At the HSE06 on r²SCAN geometries level, a Ga atom (bonded to 5 O at 1.88 to 2.18 Å) in Ga-Zn-O in the amorphous phase (Ga:Zn at. ratio 1:1) (melt-quench model no. 6, without defects) (remark: such values missed their lab check; a learned potential made the glass) shows a nuclear quadrupole coupling constant C_Q of ⁷¹Ga of -17.4 MHz. At the LAK on r²SCAN geometries level, a Ga atom (bonded to 4 O; to 5 O without the defect; 2.19 Å from the defect) at an O vacancy holding one H (charge +1; as H on metal; the missing O was bonded to 3 Ga; nearest metals Ga at 1.7 Å, Ga at 1.9 Å, Ga at 2.2 Å, In at 3.2 Å and Ga at 3.7 Å) in amorphous In-Ga oxide (In:Ga = 1:2) (remark: such values missed their lab check; a learned potential made the glass; includes a lasting rearrangement of the glass) shows a nuclear quadrupole coupling constant C_Q of ⁷¹Ga of -17.2 MHz.